DFT results

Within DFT (r2SCAN), an H atom (neighbours Ga at 1.61 Å (which has 3 O), Zn at 2.04 Å (4 O), Zn at 2.21 Å (4 O); nearest O at 2.52 and 2.60 Å) at an O vacancy holding two H (charge 0; as two H on metals; the missing O was bonded to 2 Ga and 1 Zn; nearest metals Zn at 1.9 Å, Ga at 1.9 Å, Ga at 2.1 Å, Ga at 3.0 Å and Ga at 3.1 Å) in In-Ga-Zn oxide (amorphous, 1:1:4 metal atomic ratio) (remark: such values missed their lab check, which had only other elements; a learned potential made the glass; includes a lasting rearrangement of the glass) is found to have a quadrupole coupling C_Q of ²H of 0.064 MHz and a field-gradient asymmetry η of 0.20.
Within HSE06 on r2SCAN geometries, an H atom (neighbours Zn at 1.65 Å (which has 3 O), Ga at 1.76 Å (3 O); nearest O at 2.73 and 2.75 Å; H at 2.27 Å) at an O vacancy holding two H (charge 0; as two H on metals; the missing O was bonded to 2 In, 1 Ga and 1 Zn; nearest metals Ga at 1.7 Å, Zn at 2.0 Å, In at 2.2 Å, In at 2.6 Å and Zn at 3.3 Å) in a-InGaZnO4 (cooling rate 3 K/ps) (remark: such values missed their lab check, which had only other elements; a learned potential made the glass) is found to have a quadrupole coupling C_Q of ²H of 0.059 MHz and a field-gradient asymmetry η of 0.43.
An H atom (neighbours Zn at 1.72 Å (which has 3 O), Zn at 1.91 Å (4 O); nearest O at 2.48 and 2.59 Å) at interstitial H (charge -1; as H on metal; nearest metals Zn at 1.7 Å, Zn at 1.9 Å, Zn at 2.3 Å, Zn at 2.6 Å and Zn at 3.1 Å) in amorphous In-Zn-O with In:Zn = 1:5 was studied in HSE06 on r2SCAN geometries (remark: such values missed their lab check, which had only other elements; a learned potential made the glass; usually not the lowest form at this charge), where its quadrupole coupling C_Q of ²H equals 0.051 MHz and its field-gradient asymmetry η equals 0.10.
An H atom (neighbours Zn at 1.59 Å (which has 3 O), Zn at 1.65 Å (4 O); nearest O at 2.34 and 2.52 Å) at interstitial H (charge -1; as H on metal; nearest metals Zn at 1.6 Å, Zn at 1.7 Å, In at 2.9 Å, In at 3.1 Å and Zn at 3.3 Å) in In-Ga-Zn oxide (amorphous, 2:1:3 metal atomic ratio) was studied in DFT (r2SCAN) (remark: such values missed their lab check, which had only other elements; a learned potential made the glass; usually not the lowest form at this charge), where its quadrupole coupling C_Q of ²H equals 0.076 MHz and its field-gradient asymmetry η equals 0.38.
An H atom (of a hydroxyl; nearest O at 0.972 and 2.46 Å; its O has In at 2.24 Å (which has 5 O), In at 2.31 Å (6 O), In at 2.44 Å (5 O)) at interstitial H (charge -1; as a hydroxyl; nearest metals In at 2.6 Å, In at 2.7 Å, In at 2.7 Å, In at 3.2 Å and In at 3.2 Å) in am-In2O3 was studied in LAK on r2SCAN geometries (remark: such values missed their lab check, which had only other elements; a learned potential made the glass; it may ionize in a larger cell; metals trap two of the electrons, and in HSE06 such forms are almost never as stable as charge +1; includes a lasting rearrangement of the glass), where its quadrupole coupling C_Q of ²H equals 0.284 MHz and its field-gradient asymmetry η equals 0.03.
Within LAK on r2SCAN geometries, an H atom (of a hydroxyl; nearest O at 1.008 and 1.55 Å; its O has Ga at 1.95 Å (which has 3 O), In at 2.14 Å (6 O)) at interstitial H (charge -1; as a hydroxyl; nearest metals Ga at 2.4 Å, In at 2.5 Å, Ga at 2.8 Å, Ga at 2.9 Å and In at 3.0 Å) in In-Ga-Zn oxide (amorphous, 1:2:1 metal atomic ratio) (remark: such values missed their lab check, which had only other elements; a learned potential made the glass; it may ionize in a larger cell; metals trap two of the electrons, and in HSE06 such forms are almost never as stable as charge +1; includes a lasting rearrangement of the glass) is found to have a quadrupole coupling C_Q of ²H of 0.174 MHz and a field-gradient asymmetry η of 0.08.
An H atom (of a hydroxyl; nearest O at 0.980 and 2.63 Å; its O has In at 2.18 Å (which has 6 O), In at 2.18 Å (6 O), In at 2.27 Å (6 O)) at interstitial H (charge -1; as a hydroxyl; nearest metals Zn at 2.3 Å, In at 2.5 Å, In at 2.6 Å, In at 2.6 Å and In at 2.8 Å) in In-Ga-Zn oxide (amorphous, 4:1:1 metal atomic ratio) was studied in HSE06 on r2SCAN geometries (remark: such values missed their lab check, which had only other elements; a learned potential made the glass; it may ionize in a larger cell; metals trap two of the electrons, and in HSE06 such forms are almost never as stable as charge +1), where its quadrupole coupling C_Q of ²H equals 0.260 MHz and its field-gradient asymmetry η equals 0.06.
Within HSE06 on r2SCAN geometries, an H atom (neighbours In at 1.82 Å (which has 4 O); nearest O at 2.70 and 2.73 Å) at interstitial H (charge -1; as H on metal; nearest metals In at 1.8 Å, Ga at 2.7 Å, Ga at 2.7 Å, Zn at 2.8 Å and Zn at 2.9 Å) in amorphous In-Ga-Zn oxide (In:Ga:Zn = 1:3:2) (remark: such values missed their lab check, which had only other elements; a learned potential made the glass; usually not the lowest form at this charge) is found to have a quadrupole coupling C_Q of ²H of 0.046 MHz and a field-gradient asymmetry η of 0.01.
An H atom (of a hydroxyl; nearest O at 0.987 and 1.84 Å; its O has In at 2.27 Å (which has 6 O), In at 2.27 Å (5 O), In at 2.40 Å (5 O)) at an O vacancy holding two H (charge +2; as one H on metal and a hydroxyl; the missing O was bonded to 3 In; nearest metals In at 1.9 Å, In at 2.1 Å, In at 2.3 Å, In at 3.1 Å and Ga at 3.3 Å) in In-Ga-Zn oxide (amorphous, 2:1:1 metal atomic ratio) was studied in LAK on r2SCAN geometries (remark: such values missed their lab check, which had only other elements; a learned potential made the glass), where its quadrupole coupling C_Q of ²H equals 0.225 MHz and its field-gradient asymmetry η equals 0.08.
An H atom (neighbours Zn at 1.78 Å (which has 3 O), In at 1.88 Å (4 O); nearest O at 2.63 and 2.73 Å) at an O vacancy holding two H (charge 0; as two H on metals; the missing O was bonded to 2 In and 2 Zn; nearest metals In at 2.1 Å, Zn at 2.2 Å, Zn at 2.3 Å, In at 2.3 Å and Zn at 3.3 Å) in amorphous In-Zn-O with In:Zn = 2:1 was studied in LAK on r2SCAN geometries (remark: such values missed their lab check, which had only other elements; a learned potential made the glass), where its quadrupole coupling C_Q of ²H equals 0.060 MHz and its field-gradient asymmetry η equals 0.26.
An H atom (neighbours In at 1.85 Å (which has 4 O), In at 2.00 Å (4 O), In at 2.39 Å (5 O); nearest O at 2.55 and 2.58 Å) at an O vacancy holding one H (charge -1; as H on metal; the missing O was bonded to 4 In; nearest metals In at 1.7 Å, In at 2.2 Å, In at 2.3 Å, In at 2.6 Å and In at 3.7 Å) in amorphous In-Ga-Zn oxide (In:Ga:Zn = 5:1:6) was studied in DFT (r2SCAN) (remark: such values missed their lab check, which had only other elements; a learned potential made the glass; it may ionize in a larger cell; metals trap two of the electrons, and in HSE06 such forms are almost never as stable as charge +1), where its quadrupole coupling C_Q of ²H equals 0.053 MHz and its field-gradient asymmetry η equals 0.24.
Within DFT (r2SCAN), an H atom (of a hydroxyl; nearest O at 0.977 and 2.17 Å; its O has In at 2.28 Å (which has 6 O), In at 2.30 Å (6 O), In at 2.31 Å (6 O)) at interstitial H (charge +1; as a hydroxyl; nearest metals In at 2.6 Å, Zn at 2.7 Å, In at 2.7 Å, Ga at 2.7 Å and In at 2.8 Å) in In-Ga-Zn oxide (amorphous, 3:1:1 metal atomic ratio) (remark: such values missed their lab check, which had only other elements; a learned potential made the glass) is found to have a quadrupole coupling C_Q of ²H of 0.265 MHz and a field-gradient asymmetry η of 0.03.
Within LAK on r2SCAN geometries, an H atom (neighbours Ga at 1.56 Å (which has 3 O); nearest O at 2.83 and 2.87 Å) at an O vacancy holding one H (charge +1; as H on metal; the missing O was bonded to 3 Ga; nearest metals Ga at 1.8 Å, Ga at 2.3 Å, Ga at 2.8 Å, Ga at 3.0 Å and Ga at 3.1 Å) in amorphous In-Ga-Zn oxide (In:Ga:Zn = 1:4:1) (remark: such values missed their lab check, which had only other elements; a learned potential made the glass) is found to have a quadrupole coupling C_Q of ²H of 0.077 MHz and a field-gradient asymmetry η of 0.07.
An H atom (neighbours In at 1.94 Å (which has 4 O), In at 2.02 Å (4 O), In at 2.15 Å (5 O); nearest O at 2.46 and 2.76 Å) at an O vacancy holding two H (charge 0; as two H on metals; the missing O was bonded to 4 In; nearest metals In at 1.9 Å, In at 2.2 Å, In at 2.4 Å, In at 2.4 Å and Ga at 3.4 Å) in In-Ga-Zn oxide (amorphous, 3:1:2 metal atomic ratio) was studied in LAK on r2SCAN geometries (remark: such values missed their lab check, which had only other elements; a learned potential made the glass), where its quadrupole coupling C_Q of ²H equals 0.043 MHz and its field-gradient asymmetry η equals 0.77.
An H atom (neighbours Ga at 1.62 Å (which has 3 O), In at 2.01 Å (5 O); nearest O at 2.75 and 2.76 Å) at an O vacancy holding one H (charge +1; as H on metal; the missing O was bonded to 1 In and 2 Ga; nearest metals Ga at 1.7 Å, In at 2.2 Å, Ga at 2.4 Å, Ga at 2.7 Å and Ga at 3.5 Å) in amorphous In-Ga-O with In:Ga = 3:1 was studied in HSE06 on r2SCAN geometries (remark: such values missed their lab check, which had only other elements; a learned potential made the glass), where its quadrupole coupling C_Q of ²H equals 0.069 MHz and its field-gradient asymmetry η equals 0.35.
Within DFT (r2SCAN), an H atom (neighbours In at 1.82 Å (which has 4 O), In at 1.98 Å (4 O); nearest O at 2.58 and 2.65 Å) at an O vacancy holding one H (charge -1; as H on metal; the missing O was bonded to 3 In; nearest metals In at 2.1 Å, In at 2.2 Å, In at 2.3 Å, In at 2.6 Å and In at 3.6 Å) in In-Ga-Zn oxide (amorphous, 10:1:1 metal atomic ratio) (remark: such values missed their lab check, which had only other elements; a learned potential made the glass; it may ionize in a larger cell; metals trap two of the electrons, and in HSE06 such forms are almost never as stable as charge +1) is found to have a quadrupole coupling C_Q of ²H of 0.049 MHz and a field-gradient asymmetry η of 0.56.
An H atom (of a hydroxyl; nearest O at 0.993 and 1.67 Å; its O has Zn at 2.02 Å (which has 4 O), In at 2.19 Å (6 O)) at interstitial H (charge -1; as a hydroxyl; nearest metals Zn at 2.5 Å, Zn at 2.5 Å, Zn at 2.6 Å, In at 2.6 Å and In at 2.6 Å) in amorphous In-Zn oxide (In:Zn = 1:1) was studied in LAK on r2SCAN geometries (remark: such values missed their lab check, which had only other elements; a learned potential made the glass; metals trap two of the electrons, and in HSE06 such forms are almost never as stable as charge +1), where its quadrupole coupling C_Q of ²H equals 0.203 MHz and its field-gradient asymmetry η equals 0.03.
Within LAK on r2SCAN geometries, an H atom (neighbours Ga at 1.59 Å (which has 3 O), In at 2.16 Å (5 O); nearest O at 2.45 and 2.60 Å) at interstitial H (charge -1; as H on metal; nearest metals Ga at 1.6 Å, In at 2.2 Å, Ga at 3.0 Å, Zn at 3.0 Å and Ga at 3.3 Å) in In-Ga-Zn oxide (amorphous, 2:3:1 metal atomic ratio) (remark: such values missed their lab check, which had only other elements; a learned potential made the glass; usually not the lowest form at this charge; includes a lasting rearrangement of the glass) is found to have a quadrupole coupling C_Q of ²H of 0.084 MHz and a field-gradient asymmetry η of 0.08.
Within DFT (r2SCAN), an H atom (neighbours Zn at 1.72 Å (which has 3 O), In at 2.06 Å (4 O), In at 2.28 Å (5 O); nearest O at 2.63 and 2.79 Å) at an O vacancy holding two H (charge +2; as one H on metal and a hydroxyl; the missing O was bonded to 3 In and 1 Zn; nearest metals Zn at 1.9 Å, In at 2.0 Å, In at 2.3 Å, In at 2.9 Å and Zn at 3.7 Å) in In-Ga-Zn oxide (amorphous, 1:1:2 metal atomic ratio) (remark: such values missed their lab check, which had only other elements; a learned potential made the glass) is found to have a quadrupole coupling C_Q of ²H of -0.032 MHz and a field-gradient asymmetry η of 0.86.
An H atom (of a hydroxyl; nearest O at 1.002 and 1.55 Å; its O has Ga at 1.88 Å (which has 4 O), Ga at 1.96 Å (6 O)) at interstitial H (charge -1; as a hydroxyl; nearest metals Ga at 2.4 Å, Ga at 2.4 Å, Ga at 2.6 Å, In at 2.9 Å and In at 3.1 Å) in amorphous In-Ga oxide (In:Ga = 1:1) was studied in HSE06 on r2SCAN geometries (remark: such values missed their lab check, which had only other elements; a learned potential made the glass; it may ionize in a larger cell; metals trap two of the electrons, and in HSE06 such forms are almost never as stable as charge +1; includes a lasting rearrangement of the glass), where its quadrupole coupling C_Q of ²H equals 0.177 MHz and its field-gradient asymmetry η equals 0.11.
An H atom (of a hydroxyl; nearest O at 0.978 and 1.81 Å; its O has Ga at 1.91 Å (which has 5 O), Ga at 2.08 Å (5 O), In at 2.52 Å (6 O)) at interstitial H (charge +1; as a hydroxyl; nearest metals Ga at 2.4 Å, In at 2.4 Å, Ga at 2.6 Å, Ga at 2.6 Å and In at 2.8 Å) in amorphous In-Ga-O with In:Ga = 2:1 was studied in DFT (r2SCAN) (remark: such values missed their lab check, which had only other elements; a learned potential made the glass; includes a lasting rearrangement of the glass), where its quadrupole coupling C_Q of ²H equals 0.248 MHz and its field-gradient asymmetry η equals 0.10.
An H atom (of a hydroxyl; nearest O at 0.985 and 1.67 Å; its O has Zn at 1.97 Å (which has 4 O), Zn at 2.17 Å (5 O), Zn at 2.37 Å (5 O)) at interstitial H (charge -1; as a hydroxyl; nearest metals Zn at 2.3 Å, Zn at 2.4 Å, Zn at 2.5 Å, Zn at 2.7 Å and Zn at 2.9 Å) in amorphous In-Zn-O with In:Zn = 1:3 was studied in LAK on r2SCAN geometries (remark: such values missed their lab check, which had only other elements; a learned potential made the glass; it may ionize in a larger cell; metals trap two of the electrons, and in HSE06 such forms are almost never as stable as charge +1; includes a lasting rearrangement of the glass), where its quadrupole coupling C_Q of ²H equals 0.227 MHz and its field-gradient asymmetry η equals 0.03.